Simulation summary

crystal & space group & case & method & remark & result \\
\hline
baddeleyite (ZrO$_2$) & - & Zr-site Fe, total magnetic moment 6 μB for q = +2 and 5 μB for q = +1 & HISS + one-dimensional multiphonon theory with HSE06 coupling & the host also self-traps holes; such values missed their lab check badly, and real capture can be far faster & σ$_p$ (direct multiphonon, 300 K, q = +1) 1.1e-17 cm² \\
reaction HfCp2(NH)Cl2* → HfCp2Cl2* + NH* on Hf/N-terminated HfN(100) & - & - & rev-vdW-DF2 & this method missed its lab check; only an estimate, as no saddle converged & activation energy from the adsorbed reactant 2.87 eV \\
Dy2O3 & Ia-3 & Bi on Dy's site, on the 8a site with 6 O neighbours at a mean 2.28 Å, with the pure elements as reservoirs & rev-vdW-DF2 with HSE06 band edges & the guest's 4f shell is frozen; not checked against measurements & formation energy (E$_F$ = E$_g$/2) 5.99 eV; most stable charge state with the Fermi level at midgap 0.00 e \\
TiSi$_2$ & Cmcm, orthorhombic & phosphorus trapped by the silicon vacancy, lowest in energy of the symmetry-distinct Si sites, P coordination: 2 Si + 6 Ti, incl. vacancy formation relative to elemental Si, PH$_3$ reacting to give trapped P and free H$_2$ & PBEsol on rescaled r2SCAN geometries & not checked against measurements & dissolution energy neglecting zero-point vibrations -0.14 eV; zero-point-corrected dissolution energy (zero-point term from r²SCAN) -0.32 eV \\
the gas-phase abstraction Ti(N(CH3)2)2Cl2 + OH → Ti(CH3NCH2)(N(CH3)2)Cl2 + H2O & - & - & ωB97X-D3(BJ) & - & entropy of activation at 298 K and 1 bar (doublet pathway, from separated reactants) -161.4 J/(mol K); ZPVE term in the enthalpy barrier for the doublet channel with respect to infinitely separated reactants -1.3 kJ mol⁻¹ \\
wurtzite-type GaN with calcium substituted on 33.3% and niobium on 16.7% of the cation sites & - & stress-free, one Ga$_{24}$Ca$_{16}$Nb$_8$N$_{48}$ SQS, most favourable unconstrained ferroelectric reversal path identified in a cell of 48 f.u. & r2SCAN+rVV10 & not checked against measurements & switching barrier E$_b$ 34.8 meV per formula unit \\
acac ligand detachment from Rh(acac)3* to give Rh(acac)2* + acac* on Rh(111) with B preadsorbed at 23.5 × 10¹⁴ atoms/cm² & - & 1.57 nm² cell, acac: acetylacetonate & harmonic transition-state theory on rev-vdW-DF2 & this method missed its lab check on clean surfaces' barriers; the layer has a lower arrangement that the search missed; the surface itself rearranges; the search may have missed a lower arrangement of the layer; DFT didn't follow the whole path; may be too fast, as any rise to the separated fragments isn't counted & common logarithm of the reaction probability per molecule striking the surface from the gas at 300 °C -2.3 \\
(101) face of α-cristobalite (SiO$_2$) bearing 4.9 single silanols (≡Si–OH) per square nanometre & - & reaction O-GaEt2* + OH → O-GaEt(CH2CH2)* + H2O (hydrogen abstraction by a radical; following O-H* + GaEt3 → O-GaEt2* + C2H6; the grafted Ga is bonded to one O and one OH of the surface), lateral cell size 1.63 nm² & r2SCAN+rVV10 & - & reaction-induced change in the cell's outward surface dipole, with any gaseous byproduct removed, relative to the surface before the step -0.02 e Å \\
amorphous mixed oxide of indium, gallium and zinc in the atomic proportions 2:1:1 & - & O atom (neighbours Ga at 1.85 Å (which has 4 O), Zn at 1.91 Å (4 O), In at 2.23 Å (5 O), In at 2.24 Å (6 O); 3.13 Å from the defect) at an O vacancy (charge +2; the missing O was bonded to 1 In and 2 Ga; nearest metals Ga at 1.7 Å, Ga at 2.2 Å, In at 2.3 Å, Zn at 3.1 Å and In at 3.3 Å) & HSE06 on r2SCAN geometries & such values missed their lab check; a learned potential made the glass; includes a lasting rearrangement of the glass; the sign means little, as η is near 1 & ¹⁷O QCC (C_Q) 0.93 MHz; η (EFG) 0.96 \\
hydroxylated monoclinic HfO2(-111), with 2.3 terminal OH and 2.3 bridging OH per nm² & - & Cl atom (bonded to Al, and to Hf of the surface; accepting an H bond from O) of intact adsorbed AlMeCl2, coverage 0.76 per nm² & r2SCAN ΔSCF on r2SCAN+rVV10 geometries & not checked against measurements; a bond of the surface opens & core-level Cl 2p3/2 binding-energy shift (relative to Cl bonded to Al in gaseous AlMeCl2) -1.71 eV; initial-state part of the Cl 2p3/2 shift (relative to Cl bonded to Al in gaseous AlMeCl2) -0.11 eV; final-state (screening) part of the Cl 2p3/2 shift (relative to Cl bonded to Al in gaseous AlMeCl2) -1.60 eV \\
amorphous mixed oxide of indium, gallium and zinc in the atomic proportions 1:1:2 & - & O atom (neighbours Ga at 1.94 Å (which has 4 O), Zn at 2.00 Å (4 O), Zn at 2.02 Å (3 O), Zn at 2.04 Å (4 O); 2.5 Å from the defect) at an O vacancy (charge 0; the missing O was bonded to 2 In and 2 Zn; nearest metals Zn at 1.6 Å, In at 1.9 Å, In at 2.4 Å, Zn at 2.6 Å and Ga at 3.3 Å) & r2SCAN meta-GGA & not checked against measurements; a learned potential made the glass; with the core hole its sign may differ & O 1s BE shift (initial state only) vs. mean O BE of the defect-free film 0.84 eV; initial-state O 1s core-level binding energy shift relative to the same atom in the defect-free structure 0.39 eV \\
β-Ga$_2$O$_3$ & - & Ga-site Be paired with Ga-site Si, charge 0, on the Ga site with 4 O at 1.84 to 1.87 Å, atom: Be with 4 O at 1.65 to 1.78 Å, part of the defect & r2SCAN ΔSCF & such values missed their lab check, which had only other elements & Be 1s BE shift referenced to the beryllium-on-gallium defect with charge -1 0.68 eV \\
3C-SiC (F-43m) with O on 3.12% of the Si sites (1.5×10²¹ cm⁻³) & - & periodic array of neutral dopants, at the undoped r2SCAN lattice, site symmetry mm2, no spin-orbit coupling & r2SCAN meta-GGA & not checked against measurements & magnetic moment per dopant atom 2 μB; μ(O) 0.13 μB; magnetic moment on the atoms neighboring O 0.80 μB \\
Al$_{0.67}$Sc$_{0.33}$N with dual cation substitution by Ca (4.17%) and Ti (4.17%) in the layered-hexagonal (h-BN-type) phase, layers held planar & - & zero pressure, one Al$_{28}$Sc$_{16}$Ti$_2$Ca$_2$N$_{48}$ SQS & DFT-LDA & the same calculation in HSE06 missed its lab check & theoretical energy band gap (counting any defect levels) 1.0 eV \\
Re diffusion along the coincidence interface between Rh (111) and the Al-terminated (0001) face of α-Al$_2$O$_3$ & - & commensurate 3:1 interface supercell, rotated 30°, Al$_2$O$_3$ strained -2.2%/-2.2% & RPBE & the same calculation in r2SCAN missed its lab check; an idealized interface; the cell's two interfaces act on each other across the thin layer & energy barrier for migration along [$\bar{1}$01] of the pair formed by Re on a Rh site and a Rh vacancy 2.93 eV; energy barrier for migration along [1$\bar{2}$1] of the pair formed by Re on a Rh site and a Rh vacancy 2.93 eV \\
wurtzite-type AlN with magnesium substituted on 16.7% and silicon on 16.7% of the cation sites & - & (0001)-oriented film at +3% biaxial strain, single Al$_{32}$Mg$_8$Si$_8$N$_{48}$ special quasirandom structure, lowest unconstrained polarization-switching path found for 48 formula units & r2SCAN+rVV10 & not checked against measurements & switching barrier E$_b$ 74.6 meV per formula unit \\